Computed values

1. a-InGaZnO4 obtained at a quenching rate of 3 K ps⁻¹, Ga atom (bonded to 4 O; 3.50 Å from the defect) at an O vacancy (charge 0; the missing O was bonded to 1 In and 2 Ga; nearest metals Ga at 1.7 Å, In at 1.9 Å, Ga at 2.4 Å, In at 3.3 Å and Ga at 3.4 Å): LAK on r²SCAN geometries (remark: such values missed their lab check; a learned potential made the glass) ⁷¹Ga quadrupole coupling C_Q (eQV_zz/h) 16.1 MHz